At the r2SCAN on HSE06 geometries level, the N_O-Zn_Ga associate in IGZO (space group P2/m, No. 10) (Ga and Zn ordered in rows, charge +3, spin 1/2, on the O site with 1 Ga and 3 In at a mean 2.15 Å, about C1 symmetry, nucleus: N with 2 O at 1.34 to 1.35 Å and 1 In at 2.28 Å, part of the defect and with the most spin) (remark: in a test radical the isotropic part was over 25% off the all-electron value) shows an isotropic part of the nitrogen-14 hyperfine tensor of 57.2 MHz and a ¹⁴N anisotropic hyperfine constant b (A∥ = a + 2b) of 38.4 MHz.
According to DFT (r2SCAN), a Zn atom (bonded to 4 O; 4.00 Å from the defect) (the higher in coupling of 2 such) at an O vacancy holding one H (charge -1; as H on metal; the missing O was bonded to 1 Ga and 3 Zn; nearest metals Zn at 1.4 Å, Zn at 1.9 Å, Zn at 2.0 Å, Ga at 2.3 Å and Zn at 3.3 Å) in amorphous gallium zinc oxide with an atomic Ga:Zn ratio of 1:5 (remark: such values missed their lab check; a learned potential made the glass; it may ionize in a larger cell; metals trap two of the electrons, and in HSE06 such forms are almost never as stable as charge +1) has a nuclear quadrupole coupling constant C_Q of ⁶⁷Zn of 27.0 MHz and a η (EFG) of 0.44.
At the HSE06-D3//r2SCAN+rVV10 level, 3-hexyne adsorbed on amorphous Al2O3 with 7.2 OH per nm² (0.45 intact molecules per nm²) (remark: not checked against measurements; one small patch, and a learned potential made the glass; the surface is metastable, as it has a lower form; a bond of the surface opens) shows an E_ad (negative values indicate attraction to the surface) of -0.87 eV.
At the hybrid DFT (HSE06) level, a vacancy of Ga next to interstitial H in zinc-blende GaAs (space group F-43m) (charge -1, spin 1/2, about Cs symmetry, nucleus: As with 4 Ga at 2.45 to 2.49 Å, 4.16 Å from the atom with the most spin, mean of 2 alike) (remark: probably depends on the cell's size) shows an eQV_zz/h at the ⁷⁵As nucleus of 14.9 MHz, a quadrupole asymmetry parameter of 0.73, a spin-up minus spin-down electron count in the atom's Voronoi cell of 0.041 electrons, a s contribution to the site's PAW-sphere spin magnetisation of 0.001 electrons and an atomic p spin population ρ_p (PAW sphere) of 0.024 electrons.
At the r2SCAN + T-matrix and Boltzmann transport level, B on Si's site in beta-Si3N4 (space group P63/m) (charge -1, no free-carrier scattering, 1e20 defects/cm³, 300 K, relaxation-time approximation) (remark: this method missed its lab check on dopants that give free carriers; the defect's scattering is probably a little low; this method makes the pure crystal's conductivity far too high) shows a 50% accumulation frequency of the lattice thermal conductivity of 4.5 THz and a phonon mean-free-path threshold below which 50% of heat conduction occurs of 310 nm.
According to a collision-limit estimate on PBE0-D3(BJ) with Lindemann falloff, the gas-phase reaction Si(CH3)3(N(CH3)2) → Si(CH3)3(NCH3) + CH3 (remark: not checked against measurements) has a log10 of an upper bound on the rate constant in s⁻¹ at 300 °C, in 100 Pa of N₂ of -11.4.
At the LAK level, B19 MoRh (after r2SCAN structural relaxation, unit cell with b < a < c) (remark: the lattice has imaginary phonons at 295 K in one or more functionals) shows an areal ballistic conductance for transport normal to the (111) plane of 1.27 ×10¹⁵ S/m².
At the HSE06-D3(BJ)//r2SCAN+rVV10 level, the ligand transfer F* + TiCl4 → Cl* + TiFCl3, which hands Cl to a top Hf atom (originally bonded to 5 F and 3 O) on fluorinated (-111) surface of monoclinic HfO₂ with 18.3 F atoms per nm² (surface area of 1.31 nm² per cell) (remark: r2SCAN+rVV10 missed its lab check on barriers; a higher saddle may lie on the way; the ligand ends on another atom; the saddle may be that of another motion; the starting site has a lower form; the surface is metastable, as it has a lower form) shows a max_(i<j) (E_j − E_i) along the reaction path, including desorption of 0.83 eV.
According to HSE06 on r2SCAN geometries, an O atom (bonded to 3 Ga; 3.79 Å from the defect) (the 3rd highest in coupling of 3 such) at interstitial H (charge -1; as a hydroxyl; nearest metals Ga at 2.4 Å, In at 2.4 Å, Ga at 2.6 Å, Ga at 2.7 Å and Ga at 3.3 Å) in amorphous 1:4:1 indium-gallium-zinc oxide (remark: such values missed their lab check; a learned potential made the glass; metals trap two of the electrons, and in HSE06 such forms are almost never as stable as charge +1; includes a lasting rearrangement of the glass) has a C_Q (e²qQ/h) of ¹⁷O of 3.85 MHz.
At the RPBE//rev-vdW-DF2 level, BF3 adsorbed on Ir(111) (remark: the same calculation in rev-vdW-DF2 missed its lab check) shows an adsorption energy, with more negative values meaning stronger binding of 0.11 eV and a formation energy E_f with respect to gaseous HF, BH₃ and H₂ of -3.69 eV.
At the rev-vdW-DF2 on r2SCAN+rVV10 geometries level, a lone cobalt (Co) atom on free-standing pristine graphene, lattice stretched 4% in both in-plane directions (remark: the same calculation in r2SCAN+rVV10 missed its lab check) shows an E_sheet + E_free atom − E_sheet+atom at the most stable site of 1.54 eV and an energy at the top of the pass-through barrier, relative to the atom far from the sheet of 2.98 eV.
According to r2SCAN+rVV10, the reaction MgH* + F* + SiH4(g) → MgH2* + SiH3F(g) at a top Mg atom (originally bonded to 5 F) on MgF2(110) (1.58 nm² cell) (remark: not checked against measurements; a state may be metastable) has a ligand uptake energy (negative = exothermic) of 1.47 eV.